Calculated properties

| compound | functional | remark | result |
|---|---|---|---|
| a-Y<sub>0.7</sub>Si<sub>0.3</sub>O<sub>1.41</sub>N<sub>0.16</sub>/SiGe<sub>3</sub> | dielectric-dependent PBE0 | a learned potential made the glass; this method failed its lab check | computed insulator bandgap E<sub>g</sub> 5.708 eV |
| Cu(001) on AlN(10−10) (wurtzite structure) | r2SCAN+rVV10 | - | interfacial spacing d 2.06 Å |
| zinc selenide (110) covered by antimony trisulfide (100) | r2SCAN+rVV10 with HSE06 band edges | - | VBO (Sb<sub>2</sub>S<sub>3</sub> − ZnSe) -0.59 eV; CBO (Sb<sub>2</sub>S<sub>3</sub> − ZnSe) -1.15 eV |
| Pmc21 AlGaN2(010) [wurtzite (10-10)] on R-3c IrF3(10-11) | r2SCAN+rVV10 with HSE06 band edges | - | VBO (AlGaN<sub>2</sub> − IrF<sub>3</sub>) -0.25 eV; CBO (AlGaN<sub>2</sub> − IrF<sub>3</sub>) 0.91 eV |